Relaxed structures from a DFT study of CH3C adsorbed on Rh(100)

They can include metastable forms and reference structures, such as a clean host or a free molecule. Learned potentials proposed many of the starting structures, and made any amorphous part.

A slab (C2H3Rh80), relaxed in rev-vdW-DF2 with the first 48 atoms held:
85
Lattice="10.7803 0 0 0 10.7803 0 0 0 25" pbc="T T F"
Rh 0 0 6
Rh 2.695 0 6
Rh 5.39 0 6
Rh 8.085 0 6
Rh 0 2.695 6
Rh 2.695 2.695 6
Rh 5.39 2.695 6
Rh 8.085 2.695 6
Rh 0 5.39 6
Rh 2.695 5.39 6
Rh 5.39 5.39 6
Rh 8.085 5.39 6
Rh 0 8.085 6
Rh 2.695 8.085 6
Rh 5.39 8.085 6
Rh 8.085 8.085 6
Rh 1.347 1.347 7.906
Rh 4.043 1.347 7.906
Rh 6.738 1.347 7.906
Rh 9.433 1.347 7.906
Rh 1.347 4.043 7.906
Rh 4.043 4.043 7.906
Rh 6.738 4.043 7.906
Rh 9.433 4.043 7.906
Rh 1.347 6.738 7.906
Rh 4.043 6.738 7.906
Rh 6.738 6.738 7.906
Rh 9.433 6.738 7.906
Rh 1.347 9.433 7.906
Rh 4.043 9.433 7.906
Rh 6.738 9.433 7.906
Rh 9.433 9.433 7.906
Rh 0 0 9.811
Rh 2.695 0 9.811
Rh 5.39 0 9.811
Rh 8.085 0 9.811
Rh 0 2.695 9.811
Rh 2.695 2.695 9.811
Rh 5.39 2.695 9.811
Rh 8.085 2.695 9.811
Rh 0 5.39 9.811
Rh 2.695 5.39 9.811
Rh 5.39 5.39 9.811
Rh 8.085 5.39 9.811
Rh 0 8.085 9.811
Rh 2.695 8.085 9.811
Rh 5.39 8.085 9.811
Rh 8.085 8.085 9.811
Rh 6.738 1.345 11.738
Rh 1.348 1.352 11.731
Rh 4.047 1.352 11.724
Rh 9.429 1.351 11.724
Rh 1.347 4.042 11.747
Rh 4.04 4.043 11.738
Rh 6.738 4.043 11.73
Rh 9.435 4.043 11.738
Rh 1.348 6.733 11.73
Rh 4.046 6.734 11.724
Rh 6.738 6.74 11.738
Rh 9.429 6.734 11.724
Rh 1.347 9.432 11.694
Rh 4.047 9.433 11.731
Rh 6.737 9.433 11.747
Rh 9.428 9.433 11.73
Rh 5.378 0.003 13.554
Rh 8.097 0.004 13.553
Rh 2.698 2.683 13.554
Rh 5.387 2.692 13.555
Rh 8.088 2.692 13.555
Rh 10.777 2.684 13.553
Rh 2.699 5.401 13.553
Rh 5.387 5.393 13.555
Rh 8.088 5.393 13.555
Rh 10.777 5.401 13.553
Rh 0.022 8.107 13.61
Rh 2.672 8.107 13.61
Rh 5.379 8.082 13.553
Rh 8.096 8.082 13.553
Rh 0.023 10.757 13.611
Rh 2.671 10.756 13.612
C 1.349 9.435 14.591
C 1.34 9.422 16.106
H 0.58 8.721 16.49
H 2.32 9.111 16.505
H 1.112 10.423 16.509

A slab (C2H3Rh80), relaxed in rev-vdW-DF2 with the first 48 atoms held:
85
Lattice="10.7803 0 0 0 10.7803 0 0 0 25" pbc="T T F"
Rh 0 0 6
Rh 2.695 0 6
Rh 5.39 0 6
Rh 8.085 0 6
Rh 0 2.695 6
Rh 2.695 2.695 6
Rh 5.39 2.695 6
Rh 8.085 2.695 6
Rh 0 5.39 6
Rh 2.695 5.39 6
Rh 5.39 5.39 6
Rh 8.085 5.39 6
Rh 0 8.085 6
Rh 2.695 8.085 6
Rh 5.39 8.085 6
Rh 8.085 8.085 6
Rh 1.347 1.347 7.906
Rh 4.043 1.347 7.906
Rh 6.738 1.347 7.906
Rh 9.433 1.347 7.906
Rh 1.347 4.043 7.906
Rh 4.043 4.043 7.906
Rh 6.738 4.043 7.906
Rh 9.433 4.043 7.906
Rh 1.347 6.738 7.906
Rh 4.043 6.738 7.906
Rh 6.738 6.738 7.906
Rh 9.433 6.738 7.906
Rh 1.347 9.433 7.906
Rh 4.043 9.433 7.906
Rh 6.738 9.433 7.906
Rh 9.433 9.433 7.906
Rh 0 0 9.811
Rh 2.695 0 9.811
Rh 5.39 0 9.811
Rh 8.085 0 9.811
Rh 0 2.695 9.811
Rh 2.695 2.695 9.811
Rh 5.39 2.695 9.811
Rh 8.085 2.695 9.811
Rh 0 5.39 9.811
Rh 2.695 5.39 9.811
Rh 5.39 5.39 9.811
Rh 8.085 5.39 9.811
Rh 0 8.085 9.811
Rh 2.695 8.085 9.811
Rh 5.39 8.085 9.811
Rh 8.085 8.085 9.811
Rh 1.347 1.343 11.73
Rh 4.046 1.344 11.724
Rh 6.738 1.35 11.738
Rh 9.429 1.344 11.724
Rh 1.348 4.042 11.694
Rh 4.047 4.043 11.73
Rh 6.738 4.043 11.746
Rh 9.429 4.043 11.73
Rh 1.347 6.742 11.73
Rh 4.046 6.741 11.724
Rh 6.738 6.735 11.738
Rh 9.429 6.742 11.724
Rh 1.347 9.432 11.746
Rh 4.04 9.433 11.738
Rh 6.738 9.433 11.73
Rh 9.435 9.433 11.738
Rh 2.699 0.011 13.553
Rh 5.387 0.003 13.555
Rh 8.088 0.003 13.555
Rh 10.777 0.011 13.553
Rh 0.024 2.718 13.611
Rh 2.673 2.717 13.611
Rh 5.38 2.691 13.553
Rh 8.097 2.692 13.553
Rh 0.025 5.366 13.612
Rh 2.673 5.367 13.611
Rh 5.379 5.394 13.553
Rh 8.097 5.394 13.553
Rh 2.699 8.074 13.553
Rh 5.387 8.082 13.554
Rh 8.088 8.082 13.555
Rh 10.777 8.073 13.553
C 1.346 4.045 14.592
C 1.357 4.037 16.108
H 2.074 3.294 16.495
H 0.36 3.786 16.508
H 1.644 5.025 16.507
